{"compound": "orthorhombic Ag1 V2", "space_group": "Fmmm", "method": "PET-MAD-S 1.6 (machine-learned potential)", "G_H [GPa]": 44.02, "modulus of elasticity (Hill average) [GPa]": 120.0, "polycrystalline Poisson's ratio ν (Hill average)": 0.363, "longitudinal sound speed in the polycrystalline material [km/s]": 5.093, "transverse wave speed c_T in a polycrystalline solid [km/s]": 2.362, "θ_D from elastic constants [K]": 323.2}
{"compound": "tetragonal Al4 As2 P1 Sb1", "space_group": "I-4", "method": "GFN1-xTB (tight binding)", "G_H [GPa]": 27.60, "modulus of elasticity (Hill average) [GPa]": 73.18, "C11 [GPa]": 94.57, "C12 [GPa]": 58.73, "C13 [GPa]": 58.12, "C33 [GPa]": 91.56}